Calculated properties

Formula & Symmetry & Method & Remark & Bulk modulus K [GPa] \\
\hline
Sc2ZrZn & #123 & DFT (PBEsol) & - & 77 \\
InGa6P7 & Imm2 & DFT (PBEsol) & - & 82 \\
Hf2CAs & R3m & PET-MAD-S 1.6 (machine-learned potential) & - & 158 \\
Co2NiMgN & #123 & HSE06 hybrid DFT & doubtful: the cell isn't fully relaxed & 164 \\
ordered YIn1.5Ga1.5N4 & #156 & PET-MAD-S 1.6 (machine-learned potential) & - & 141 \\
Zr3NbV4Ge4 & #107 & DFT (PBEsol) & - & 170 \\
BeGePAs & I212121 & DFT (PBEsol) & - & 82 \\
Ba2Sc2P2O & #139 & r2SCAN meta-GGA & - & 36 \\